DFT results

Pt$_{3}$PdSi$_{2}$ (C222) by PBE => density of states within about 0.4 eV of the Fermi level 0.310 states/eV per atom
HfTiGa2As2 (C2) by r²SCAN => density of states within about 0.4 eV of the Fermi level 0.301 states/eV per atom
Mg$_{3}$Ni$_{20}$B$_{6}$ (Fm$\bar{3}$m), neutral Ni$_\text{i}$, periodic cell with 29 atoms by LDA (remark: doubtful) => density of states within about 0.4 eV of the Fermi level 0.661 states/eV per atom
SnSiSe$_{4}$ (P2$_{1}$/c) by r²SCAN => density of states within about 0.4 eV of the Fermi level 0.202 states/eV per atom
TiVSi$_{4}$ (F222) by PBEsol => density of states within about 0.4 eV of the Fermi level 0.362 states/eV per atom
Sr2RuSnO6 (I4/m), Pb substituting for Sn, 1 in 4 by PBEsol => density of states within about 0.4 eV of the Fermi level 0.333 states/eV per atom, spin polarisation near the Fermi level -69.72 %, net spin moment of the cell 8.027 μB, largest spin moment on one atom 1.051 μB
TiMoC (I-4m2) by r²SCAN => density of states within about 0.4 eV of the Fermi level 0.571 states/eV per atom
Hf$_{2}$Ti$_{2}$VN$_{5}$ (I4mm), C$_\text{N}$ (next to 4 Hf and 2 Ti), with 20% carbon by PBEsol => density of states within about 0.4 eV of the Fermi level 0.500 states/eV per atom, spin polarisation near the Fermi level 7.80 %
ThNi (Pnma) by r²SCAN => density of states within about 0.4 eV of the Fermi level 0.845 states/eV per atom
MnSb$_{2}$Se$_{4}$ (P$\bar{1}$), neutral v$_\text{Mn}$ (site 2 of 2), periodic cell with 28 atoms by LDA (remark: not the ground state) => density of states within about 0.4 eV of the Fermi level 0.266 states/eV per atom, net spin moment of the cell 13 μB, largest spin moment on one atom 4.431 μB
HfZrH$_{4}$ (C2/m), neutral N$_\text{i}$, periodic cell with 24 atoms by RPBE => density of states within about 0.4 eV of the Fermi level 0.278 states/eV per atom
Hf$_{4}$ZrTi$_{2}$IrSi$_{8}$ (Pm), Na$_\text{Hf}$ (site 3 of 4), with 25% sodium by r²SCAN+SOC => density of states within about 0.4 eV of the Fermi level 0.363 states/eV per atom
SrCu$_{2}$O$_{3}$ (Cmmm), neutral Li$_\text{i}$, periodic cell with 36 atoms by PBEsol => density of states within about 0.4 eV of the Fermi level 0.307 states/eV per atom
In$_{2}$TeSe (P4/mmm), neutral Se$_\text{i}$, periodic cell with 32 atoms by PBEsol => density of states within about 0.4 eV of the Fermi level 0.398 states/eV per atom
Pd (Fm-3m), Pt substituting for Pd, 1 in 27 by r²SCAN (remark: doubtful) => density of states within about 0.4 eV of the Fermi level 1.508 states/eV per atom
Ta$_{2}$TeSe$_{2}$S (P3m1) by LDA (VWN) => density of states within about 0.4 eV of the Fermi level 0.533 states/eV per atom
CuIn2O4 (Fd-3m) by r²SCAN => density of states within about 0.4 eV of the Fermi level 0.441 states/eV per atom, spin polarisation near the Fermi level -96.78 %, largest spin moment on one atom 0.637 μB
zinc tin arsenide (ZnSnAs$_{2}$) (R3m), neutral Zn$_\text{As}$ (next to 1 Sn and 3 Zn), periodic cell with 28 atoms by PBEsol => density of states within about 0.4 eV of the Fermi level 0.211 states/eV per atom
Ru$_{4}$Pb$_{4}$O$_{13}$ (I$\bar{4}$m2), neutral v$_\text{Pb}$, periodic cell with 42 atoms by PBEsol => density of states within about 0.4 eV of the Fermi level 0.546 states/eV per atom
C40 TaSi2 (P6222) by WC => density of states within about 0.4 eV of the Fermi level 0.303 states/eV per atom
LiMg2Pt (R-3m), Pd substituting for Pt, under +2% of biaxial strain in the (111) plane, 25% Pd by LDA+SOC => density of states within about 0.4 eV of the Fermi level 0.366 states/eV per atom
FeCo2Ni (R3m) by PBE => density of states within about 0.4 eV of the Fermi level 1.129 states/eV per atom, spin polarisation near the Fermi level -54.82 %, largest spin moment on one atom 2.443 μB
CeLaRu$_{4}$ (F$\bar{4}$3m) by PBEsol => density of states within about 0.4 eV of the Fermi level 1.446 states/eV per atom
alpha-tin monoxide (P4/nmm), neutral v$_\text{O}$, periodic cell with 32 atoms by PBEsol => density of states within about 0.4 eV of the Fermi level 0.059 states/eV per atom
PtNi$_{3}$GeSi$_{3}$ (Pm), Pd$_\text{Ni}$ (next to 2 Ge, 4 Ni and 4 Si), with 16.7% palladium by PBE => density of states within about 0.4 eV of the Fermi level 0.294 states/eV per atom
SrPd$_{2}$As$_{2}$ (I4/mmm), neutral As$_\text{Pd}$, periodic cell with 25 atoms by PBEsol => density of states within about 0.4 eV of the Fermi level 0.413 states/eV per atom
TaNbC$_{2}$ (Pmma), Sn$_\text{Nb}$, 1 of 8 replaced by r²SCAN+SOC => density of states within about 0.4 eV of the Fermi level 0.342 states/eV per atom
YCo$_{4}$B (P6/mmm), Hf$_\text{Y}$ (20-fold site), 1 of 6 replaced by PBEsol => density of states within about 0.4 eV of the Fermi level 1.135 states/eV per atom, spin polarisation near the Fermi level -44.93 %, largest spin moment on one atom 1.380 μB
monoclinic Pt3TeSSe4 (Cm) by LDA => density of states within about 0.4 eV of the Fermi level 0.246 states/eV per atom
Ti$_{2}$IrPtSi$_{4}$ (Pm), Hf$_\text{Ti}$ (site 1 of 2), ε$_{biaxial}$ = +1.5%, strain plane (100) in the ordered-cell basis, Hf doping level 12.5% by PBE => density of states within about 0.4 eV of the Fermi level 0.457 states/eV per atom
WAlBi (I4mm), neutral v$_\text{W}$, periodic cell with 27 atoms by PBE => density of states within about 0.4 eV of the Fermi level 0.368 states/eV per atom
TaSnS$_{2}$ (P6$_{3}$/mmc), I$_\text{S}$, 1 of 16 replaced by r²SCAN (remark: doubtful) => density of states within about 0.4 eV of the Fermi level 0.241 states/eV per atom